Computed values

r²SCAN run on Pb2O3 (Pmn21) finished: ΔE_f = -1.01 eV per atom [expt.: Pb2O3 (P21/c): formation enthalpy = -491.7 kJ/mol (298 K)]
HSE run on Hf2TiNiPd3As4 (Pm) finished: theoretical E_g = 0.00 eV
r²SCAN run on NdMgGa (P-62m) finished: Re ε_r at 633 nm wavelength = -2.5, imaginary permittivity ε″ at 633 nm = 27
r²SCAN+U+rVV10 run on BaMnSn2Br8 (P-1) finished: distance to the convex hull = 59 meV atom⁻¹, ρ = 4.74 g/cm³, formation energy per atom including spin-orbit coupling = -1.304 eV per atom
r²SCAN+rVV10 run on Cs2TlBi2 (C2/c) finished: DOS at E_F = 0.22 per eV per atom
r²SCAN run on RhIr2Zn8 (Immm) finished: Re ε_r at 633 nm wavelength = -3.4, imaginary permittivity ε″ at 633 nm = 19
r²SCAN+rVV10 run on C12H8N2O6S (Pmn21) finished: avg. Bader vol. (C) = 10.4 Å3, avg. Bader vol. (H) = 5.6 Å3, avg. Bader vol. (O) = 16.6 Å3, avg. Bader vol. (N) = 6.7 Å3, avg. Bader vol. (S) = 6.9 Å3
r²SCAN+rVV10 run on BaMgSb2 (I4/mmm) finished: free-carrier plasma energy without interband screening = 3.27 eV, smallest principal value of unscreened ħω_p = 0.16 eV, ħω of the lowest plasmon = 1.77 eV, width of the transparency window above the plasmon = 0.00 eV, solar absorptance of an opaque sample = 56 %, T_vis of a 10 nm film = 65 %